## rutile tin dioxide, Feᵢ center, defect charge +3, spin magnetic moment 5 μB
HSE results
d(Fe–O) for the 2 closest O atoms: 1.89 Å
Fe–O stretching force constant for the 2 nearest O neighbors: 11.8 eV/Å²
3rd to 6th shortest Fe–O interatomic distance: 2.09 Å
Fe–O stretching force constant for the 3rd to 6th nearest O atoms: 1.6 eV/Å²

## alpha-alumina, Fe(Al) center, defect charge +2, spin magnetic moment 3 μB
GGA-PBEsol results
d(Fe–O) for the 3 closest O atoms: 1.81 Å
Fe–O stretching force constant for the 3 nearest O neighbors: 10.6 eV/Å²
interatomic distance r between Fe and its 4th–6th closest O atoms: 1.92 Å
k_stretch(Fe–O) for the 4th–6th nearest O: 5.5 eV/Å²

## magnesium oxide (MgO), Fe(Mg) center, defect charge +1, spin magnetic moment 5 μB
r²SCAN results
d(Fe–O) for the 6 closest O atoms: 2.05 Å
Fe–O stretching force constant for the 6 nearest O neighbors: 2.6 eV/Å²

## ZnInGaO4 [R3m], Fe on Zn's site, ordered model, charge +2, 4 unpaired electrons
HSE results
remark: its small supercell probably lowers the symmetry
Fe–O distance (5th nearest O atom): 2.07 Å
k_stretch(Fe–O) for the 5th nearest O: 2.0 eV/Å²

## baddeleyite-type hafnium oxide, Fe(Hf) center, defect charge -1, spin magnetic moment 5 μB
r²SCAN results
Fe–O distance (5th nearest O atom): 2.21 Å
k_stretch(Fe–O) for the 5th nearest O: -0.8 eV/Å²
Fe–O distance (6th nearest O atom): 2.29 Å
k_stretch(Fe–O) for the 6th nearest O: -2.0 eV/Å²
Fe–O distance (7th nearest O atom): 2.41 Å
k_stretch(Fe–O) for the 7th nearest O: -2.2 eV/Å²

## α-gallium oxide [R-3c], Feᵢ center, defect charge +2, spin magnetic moment 4 μB
r²SCAN results
d(Fe–O) for the 6 closest O atoms: 2.06 Å
Fe–O stretching force constant for the 6 nearest O neighbors: 5.5 eV/Å²
d(Fe–Ga) for the 2 closest Ga atoms: 2.31 Å
Fe–Ga stretching force constant for the 2 nearest Ga neighbors: 9.0 eV/Å²

## c-indium oxide, Fe(In) center, S6-symmetric In site, charge +2, 3 unpaired electrons
r²SCAN results
d(Fe–O) for the 6 closest O atoms: 1.91 Å
Fe–O stretching force constant for the 6 nearest O neighbors: 3.2 eV/Å²